Cu2O(100) with 5.6 bridging OH per nm² (a model of copper's native oxide), carrying the product of O-H* + MoOF4 → O-MoOF3* + HF, reaction MoOF3* + H2 → MoHF3(OH)*, 1.43 nm² cell, gas at 10 Pa | transition-state theory on r2SCAN+rVV10 (remark: not checked against measurements; the precursor's own reaction is doubtful; with estimated vibrations) | log10(A / s⁻¹) for the reaction from the adsorbed state at 250 °C: 10.1 | log10 of the surface reaction rate constant relative to the adsorbed state, k in s⁻¹, T = 250 °C: -4.3
bare tungsten(110), reaction WOCl4 → WOCl3* + Cl* at a full inhibitor layer of butanethiol (bound by BuSH → C4H9S* + ½ H2; 6.1 per nm²), less one molecule per cell,, 1.48 nm² cell, gas at 10 Pa | transition-state theory on r2SCAN+rVV10 (remark: not checked against measurements; a lower path may exist; from a constrained structure, not a true saddle; its electronic state is in doubt; the adsorbed precursor is ionized, so this holds only at about one per cell; the inhibitors move aside, over an unknown barrier; the rate leaves out the wait in a deeper state, so may be far too fast; the reference layer relaxed to a lower form; the top may be a constrained point on the way into the layer; with estimated vibrations) | log10(A / s⁻¹) for the reaction from the adsorbed state at 400 °C: 12.2 | log10 of the surface reaction rate constant relative to the adsorbed state, k in s⁻¹, T = 400 °C: 9.1
bare copper(111), reaction [C6H4N3]* + Ru(tmm)(CO)3 → [C6H4N3]Ru(tmm)(CO)2* + CO (Ru(tmm)(CO)3 = tricarbonyl(trimethylenemethane)ruthenium) at a full inhibitor layer of benzotriazole (bound by benzotriazole → C6H4N3* + ½ H2; 4.7 per nm²), 1.48 nm² cell, gas at 10 Pa | transition-state theory on r2SCAN+rVV10 (remark: not checked against measurements; from a constrained structure, not a true saddle; with estimated vibrations) | log10(A / s⁻¹) for the reaction from the adsorbed state at 250 °C: 12.6 | log10 of the surface reaction rate constant relative to the adsorbed state, k in s⁻¹, T = 250 °C: -29.5
bare molybdenum(110), reaction MoO2Cl2 → MoO2Cl2* (between the inhibitors) at a full inhibitor layer of 1-octanethiol (bound by OctSH → C8H17S* + ½ H2; 5.9 per nm²), 1.54 nm² cell, gas at 10 Pa | transition-state theory on r2SCAN+rVV10 (remark: not checked against measurements; from a constrained structure, not a true saddle; the inhibitors move aside, over an unknown barrier; the top may be a constrained point on the way into the layer; with estimated vibrations) | log10(A / s⁻¹) for the reaction from the adsorbed state at 400 °C: 12.2
clean TiN(100) surface, reaction Ru(chd)(CO)3 → C9H7O3Ru* + H* (by C-H scission, on the surface's metal atoms; Ru(chd)(CO)3 = tricarbonyl(1,3-cyclohexadiene)ruthenium) at a full inhibitor layer of aniline (bound by aniline → C6H6N* + ½ H2; 4.5 per nm²), 1.78 nm² cell, gas at 10 Pa | transition-state theory on r2SCAN+rVV10 (remark: not checked against measurements; from a constrained structure, not a true saddle; with estimated vibrations) | log10(A / s⁻¹) for the reaction from the adsorbed state at 250 °C: 12.3 | log10 of the surface reaction rate constant relative to the adsorbed state, k in s⁻¹, T = 250 °C: -33.2
β-Si3N4(0001) with 6.0 OH and 6.0 NH per nm², carrying the product of O-H* + Mo(NtBu)2(NMe2)2 → O-Mo(NtBu)2(NMe2)* + HNMe2, reaction Mo(NtBu)2(NMe2)* + H2 → MoH(NtBu)(NHtBu)(NMe2)*, 1.50 nm² cell, gas at 10 Pa | transition-state theory on r2SCAN+rVV10 (remark: not checked against measurements; a lower path may exist; the precursor's own reaction is doubtful; the slab has a lower form; with estimated vibrations) | log10(A / s⁻¹) for the reaction from the adsorbed state at 250 °C: 10.2 | log10 of the surface reaction rate constant relative to the adsorbed state, k in s⁻¹, T = 250 °C: -3.6
OH-terminated amorphous SiO₂ (4.1 OH nm⁻²), reaction O-[C5H10F3Si]* + MoCl5 → O-MoCl4* + [C5H10F3Si]Cl at a full inhibitor layer of (dimethylamino)dimethyl(3,3,3-trifluoropropyl)silane (bound by SiMe2(C2H4CF3)(NMe2) + H* → SiC5H10F3* + C2H7N; 2.1 per nm²), 1.45 nm² cell, gas at 10 Pa | transition-state theory on r2SCAN+rVV10 (remark: not checked against measurements; one patch of a glass that a learned potential made; the slab has a lower form; with estimated vibrations) | log10(A / s⁻¹) for the reaction from the adsorbed state at 400 °C: 12.2 | log10 of the surface reaction rate constant relative to the adsorbed state, k in s⁻¹, T = 400 °C: -4.4
OH-terminated amorphous Al₂O₃ (7.2 OH nm⁻²), reaction O-H* + MoCl5 → O-MoCl4* + HCl at a full inhibitor layer of trimethoxy(phenyl)silane (bound by SiPh(OMe)3 + H* → SiC8H11O2* + CH4O; 1.8 per nm²), 1.11 nm² cell, gas at 10 Pa | transition-state theory on r2SCAN+rVV10 (remark: not checked against measurements; one patch of a glass that a learned potential made; the slab has a lower form; with estimated vibrations) | log10(A / s⁻¹) for the reaction from the adsorbed state at 400 °C: 13.2 | log10 of the surface reaction rate constant relative to the adsorbed state, k in s⁻¹, T = 400 °C: 3.9
amorphous MoO3 with 4.1 OH per nm² (a model of molybdenum's native oxide), reaction O-[C3H9Si]* + MoCl5 → O-MoCl4* + [C3H9Si]Cl at a full inhibitor layer of (dimethylamino)trimethylsilane (bound by SiMe3(NMe2) + H* → SiC3H9* + C2H7N; 2.7 per nm²), 1.46 nm² cell, gas at 10 Pa | transition-state theory on r2SCAN+rVV10 (remark: not checked against measurements; an unconfirmed saddle; one patch of a glass that a learned potential made; with estimated vibrations) | log10(A / s⁻¹) for the reaction from the adsorbed state at 400 °C: 13.2 | log10 of the surface reaction rate constant relative to the adsorbed state, k in s⁻¹, T = 400 °C: -8.4
a-WO₃ surface (4.1 OH nm⁻²) representing the native oxide of tungsten, reaction O-[C6H11]* + MoO2Cl2 → O-MoOCl2(O[C6H11])* at a full inhibitor layer of 3-hexyne (bound by hexyne + H* → C6H11*; 2.7 per nm²), 1.46 nm² cell, gas at 10 Pa | transition-state theory on r2SCAN+rVV10 (remark: not checked against measurements; a surface atom is drawn up, over an unknown barrier; from a constrained structure, not a true saddle; its electronic state is in doubt; one patch of a glass that a learned potential made; with estimated vibrations) | log10(A / s⁻¹) for the reaction from the adsorbed state at 400 °C: 12.3 | log10 of the surface reaction rate constant relative to the adsorbed state, k in s⁻¹, T = 400 °C: -6.5
bare ruthenium(0001), reaction CoCp(CO)2 → C7H4CoO2* + H* (by C-H scission; CoCp(CO)2 = dicarbonyl(cyclopentadienyl)cobalt) at a full inhibitor layer of acetic acid (bound by AcOH → C2H3O2* + ½ H2; 7.6 per nm²), 1.57 nm² cell, gas at 10 Pa | transition-state theory on r2SCAN+rVV10 (remark: not checked against measurements; a structure isn't fully relaxed; a surface atom is drawn up, over an unknown barrier; from a constrained structure, not a true saddle; the inhibitors move aside, over an unknown barrier; with estimated vibrations) | log10(A / s⁻¹) for the reaction from the adsorbed state at 250 °C: 11.6 | log10 of the surface reaction rate constant relative to the adsorbed state, k in s⁻¹, T = 250 °C: -48.6
amorphous Si₂N₂O surface terminated with 1.7 NH₂, 3.4 OH and 3.4 NH groups per nm², reaction N-H* + Hf(NMe2)4 → N-Hf(NMe2)3* + HNMe2 (Hf(NMe2)4 = tetrakis(dimethylamido)hafnium) at a full inhibitor layer of (dimethylamino)trimethylsilane (bound by SiMe3(NMe2) + H* → SiC3H9* + C2H7N; 2.5 per nm²), less one molecule per cell,, 1.18 nm² cell, gas at 10 Pa | transition-state theory on r2SCAN+rVV10 (remark: not checked against measurements; its edge-sharing tetrahedra may be unusually reactive; one patch of a glass that a learned potential made; the slab has a lower form; with estimated vibrations) | log10(A / s⁻¹) for the reaction from the adsorbed state at 250 °C: 6.0 | log10 of the surface reaction rate constant relative to the adsorbed state, k in s⁻¹, T = 250 °C: -7.1
OH-terminated amorphous HfO₂ (6.7 OH nm⁻²), reaction [C3H7O]* + Hf(NMe2)4 → NMe2* + [C3H7O]Hf(NMe2)3 (Hf(NMe2)4 = tetrakis(dimethylamido)hafnium) at a full inhibitor layer of isopropanol (bound by iPrOH + OH* → C3H7O* + H2O; 5.0 per nm²), less one molecule per cell,, 1.19 nm² cell, gas at 10 Pa | transition-state theory on r2SCAN+rVV10 (remark: not checked against measurements; an unconfirmed saddle; one patch of a glass that a learned potential made; with estimated vibrations) | log10(A / s⁻¹) for the reaction from the adsorbed state at 250 °C: 7.5 | log10 of the surface reaction rate constant relative to the adsorbed state, k in s⁻¹, T = 250 °C: -20.6
model of the native oxide film on cobalt, wurtzite CoO(0001) with bridging OH at a surface density of 5.7 nm⁻², reaction O-H* + HfCp(NMe2)3 → O-Hf(NMe2)3* + CpH (HfCp(NMe2)3 = (cyclopentadienyl)tris(dimethylamido)hafnium), 1.40 nm² cell, gas at 10 Pa | transition-state theory on r2SCAN+rVV10 (remark: this method missed its lab check on sticking probabilities; a higher saddle may lie on the way; a lower path may exist; includes a rearrangement of the surface; with estimated vibrations) | log10(A / s⁻¹) for the reaction from the adsorbed state at 250 °C: 13.1 | log10 of the surface reaction rate constant relative to the adsorbed state, k in s⁻¹, T = 250 °C: 3.1
bare cobalt(0001), reaction [C4H9O3P]H* + Ru(EtCp)2 → [C4H9O3P]Ru(EtCp)* + EtCpH (Ru(EtCp)2 = bis(ethylcyclopentadienyl)ruthenium) at a full inhibitor layer of butylphosphonic acid (bound by BuPO3H2 → PC4H10O3* + ½ H2; 5.4 per nm²), 1.47 nm² cell, gas at 10 Pa | transition-state theory on r2SCAN+rVV10 (remark: not checked against measurements; from a constrained structure, not a true saddle; with estimated vibrations) | log10(A / s⁻¹) for the reaction from the adsorbed state at 250 °C: 13.1 | log10 of the surface reaction rate constant relative to the adsorbed state, k in s⁻¹, T = 250 °C: -58.4